Within strained cells' stresses (r2SCAN+rVV10), ZnCdTe$_2$ in P$\bar{4}$m2 (temperature: 300, bands: hse06, carriers: electrons, doping: 19) is found to have a longitudinal modulus C$_L$ as entered in AMSET of 71 GPa. Within Boltzmann equation in PET-OMAD (on a structure that the potential relaxed and DFT didn't), TaAlZn$_2$N$_4$ in I$\bar{4}$ (temperature: 300, grain: 20) is found to have a directionally averaged lattice contribution to the thermal conductivity at room temperature (MLFF + BTE) of 41.10 W/m·K, a MLIP-BTE lattice thermal conductivity κ$_L$ in the best-conducting direction at room temperature of 43.90 W/m·K, a lattice thermal conductivity along the least conductive direction at room temperature (BTE, machine-learned potential) of 39.7 W/m·K, a max-to-min anisotropy ratio of the phonon thermal conductivity at room temperature from BTE calculations with a machine-learned force field of 1.11, a MLIP-BTE average κ$_{lat}$ at room temperature with no isotope scattering of 42.80 W/m·K and an avg. phonon linewidth/frequency (300 K, BTE, ML potential) of 1.1 %.